Computed values

| Crystal | Case | Theory | Remark | Increase in resistance-area product over the clean boundary [fΩ m²] | RA product [fΩ m²] | Mean probability of electron backscattering at the interface [%] | Ballistic Landauer conductance per unit area [×10¹⁵ S/m²] |
|---|---|---|---|---|---|---|---|
| Ag solute at the Σ9 (221)[1-10] STGB in fcc Cu | replacing Cu, 2.61 solute atoms per nm² | LAK + Landauer transport | the same calculation in r2SCAN missed its lab check on pure metals' clean boundaries | 0.013 | 0.267 | 23.3 | 0.8731 |
| fluorine at a Σ7 (321)[-111] symmetrical tilt grain boundary in body-centered cubic molybdenum | interstitially segregated, 1.08 solute atoms per square nanometre | PBEsol + Landauer transport | the same calculation in r2SCAN missed its lab check on pure metals' clean boundaries; may not be converged | 0.051 | 0.790 | 49.3 | 0.6246 |
| W at the (11-22)[1-100] symmetric tilt boundary in hexagonal close-packed Ru | replacing Ru, 1.06 solute atoms per nm² | LAK + Landauer transport | the same calculation in r2SCAN missed its lab check on pure metals' clean boundaries; may not be converged | 0.042 | 0.435 | 42.3 | 0.9721 |